When Ag$_{6}$NbVO$_{8}$ in C2, No. 5 is calculated with r2SCAN meta-GGA (remark: doubtful: it includes the strain energy of another functional's geometry), the enthalpy of mixing ΔH$_{mix}$ from the C2/c end members Ag$_{3}$VO$_{4}$ and Ag$_{3}$NbO$_{4}$ is 0.569 meV per atom.